crystal & case & theory & remark & result \\
\hline
(101)-oriented alpha-cristobalite SiO2 with 4.9 Q3 Si-OH surface sites per nm² & band of the Si-O stretch of O bonded to Mo and Si (mixed with the rock of CH3 bonded to N; one mode per cell) at the reacting site after the step O-H* + Mo(NtBu)2(NMe2)2 → O-Mo(NtBu)2(NMe2)* + HNMe2, 1.6 nm² per periodic cell & rev-vdW-DF2 & the product may have lower forms & average length of the bonds undergoing the stretching vibration 1.609 angstrom \\
otherwise H-terminated Si(001)-2×1 & band of the Si-Cl stretch of Cl bonded to Si (mixed with the motion of the slab's own bonds; rock of SiH3 bonded to Si; one mode per cell) at the reacting site after the step SiH3Cl(g) → SiH3* + Cl* (at the two atoms of one dimer (bare Si and bare Si)), 2.4 nm² per periodic cell & r²SCAN+rVV10 & the product may have lower forms & average length of the bonds undergoing the stretching vibration 2.087 angstrom; longitudinal interatomic force constant (Cartesian IFC) of the bond 12.9 eV/Å²; participation of the named motion in the band 56 % \\